Simulation summary

Task: estimate the DFT-r2SCAN result for Ca4AuN2 in Cmcm.
Answer: colour parameter L* 63, CIELAB a* 0.00, colour coordinate b* -7 and colour coordinate C* (CIELAB) 7

Task: estimate the DFT-r2SCAN result for PtPb4 intermetallic in P4/nbm.
Answer: colour parameter L* 84, CIELAB a* 5, colour coordinate b* 3 and colour coordinate C* (CIELAB) 6

Task: estimate the DFT-r2SCAN result for Ca2Pd3Bi2 in C2/m.
Answer: colour parameter L* 74, CIELAB a* 3, colour coordinate b* 1 and colour coordinate C* (CIELAB) 3

Q: What does DFT-r2SCAN give for BaSn2 intermetallic in P-3m1?
A: The colour parameter L* is 75, the CIELAB a* is 0.00, the colour coordinate b* is -2 and the colour coordinate C* (CIELAB) is 2.

Task: estimate the DFT-r2SCAN result for Sc4HfPd5 intermetallic in P4/mmm.
Answer: colour parameter L* 71, CIELAB a* 8, colour coordinate b* 30 and colour coordinate C* (CIELAB) 31

Task: estimate the DFT-r2SCAN result for ScWIr6 in P4/mmm.
Answer: colour parameter L* 83, CIELAB a* -2, colour coordinate b* -2 and colour coordinate C* (CIELAB) 3

Task: estimate the DFT-r2SCAN result for BaAgAu2 intermetallic in R-3m.
Answer: colour parameter L* 77, CIELAB a* 3, colour coordinate b* 13 and colour coordinate C* (CIELAB) 13

Task: estimate the DFT-r2SCAN result for zirconium nickel germanide (ZrNi4Ge2) in P4_2/mnm.
Answer: colour parameter L* 77, CIELAB a* 2, colour coordinate b* 7 and colour coordinate C* (CIELAB) 7